Simulation summary

- interstitial O near the interface of amorphous HfO2 on monolayer MoS2, 0.4 Å into the monolayer MoS2 from interface 1, bonded to 3 Hf at charge +1, bonded to 3 Hf at charge -2: HISS (remark: one site in one model; a metastable level in HSE06; its depth differs with its charge; the same calculation in HSE06 missed its lab check) transition level above valence band of monolayer MoS2 (-1/-2) 0.73 eV
- amorphous InGaZnO4 (cooled at 270 K/ps), O atom (neighbours Ga at 1.84 Å (which has 4 O), In at 2.09 Å (4 O), In at 2.17 Å (5 O); 3.3 Å from the defect) at an O vacancy holding one H (charge 0; as H on metal; the missing O was bonded to 2 In, 1 Ga and 1 Zn; nearest metals In at 2.1 Å, Zn at 2.2 Å, In at 2.3 Å, Ga at 3.2 Å and Ga at 3.4 Å): LAK on r²SCAN geometries (remark: a learned potential made the glass; it may ionize in a larger cell; this form is never the stable one in HSE06) net s spin on the atom (in its PAW sphere) 0.012 electrons, net p spin on the atom (in its PAW sphere) 0.076 electrons
- gas-phase dissociative ionization e⁻ + Cu(acac)(py) → Cu(acac)⁺ + pyridine + 2 e⁻, acac: acetylacetonato, py: pyridine: PBE0-D3(BJ)//ωB97X-D3(BJ) (remark: not checked against measurements; the double hybrid and the other functionals disagree) thermochemical threshold energy at 0 K 8.84 eV
- amorphous GaZnO_x (Ga/Zn = 1/2), O atom (bonded to 2 Ga and 1 Zn; 2.61 Å from the defect) at an O vacancy (charge 0; the missing O was bonded to 2 Ga and 2 Zn; nearest metals Ga at 1.5 Å, Zn at 1.5 Å, Ga at 1.9 Å, Zn at 2.9 Å and Ga at 3.5 Å): r2SCAN (remark: such values missed their lab check; a learned potential made the glass) quadrupole coupling C_Q of ¹⁷O 5.83 MHz, field-gradient asymmetry η 0.53
- reaction HfH(NH2)CpCl2* → Hf(NH2)CpCl2* + H* on Hf/N-terminated HfN(100): harmonic transition-state theory on rev-vdW-DF2 (remark: this method missed its lab check on barriers) log10 of the forward rate constant in s⁻¹ (200 °C) 3.5, log10 of the forward rate constant in s⁻¹ (300 °C) 5.2, log10 of the forward rate constant in s⁻¹ (400 °C) 6.3, log10 of the backward rate constant in s⁻¹ (300 °C, per site at unit coverages) 7.5
- hydroxylated hexagonal La2O3(0001) surface with 10.0 OH/nm², reaction OH* + phenol → OPh* + H2O (surface group's replacement), 1.20 nm² cell: HSE06-D3(BJ)//r²SCAN+rVV10 (remark: not checked against measurements; a barrierless path may exist; a higher saddle may lie on the way; the product isn't quite the equation's; the saddle covers only a later part of the step; the saddle covers only part of the step) reverse barrier (from the adsorbed products) 0.11 eV
- Ni2Al3 (P-3m1), free-standing 1 nm thick (11-20) film, 5 atomic layers, 300 K, current along [1-100]: PBEsol on rescaled r²SCAN geometries (remark: not checked against measurements) ballistic conductance per width 7.74 G₀/nm, ballistic conductance per cross-sectional area 0.600 ×10¹⁵ S/m², ratio to the bulk's ballistic conductance per area 0.991, ratio to the bulk's conductivity (at the same constant relaxation time) 0.615
- O-vacancy defect near the interface of an amorphous Al2O3 film on amorphous SiO2, 0.5 Å into the amorphous Al2O3 from interface 2: r2SCAN (remark: one site in one model; shallow levels aren't counted; includes a wider rearrangement of the stack; a lower structure may be missing) stable charge with the Fermi level at the VBM of amorphous Al2O3 2 e, stable charge with the Fermi level at the CBM of amorphous Al2O3 0.00 e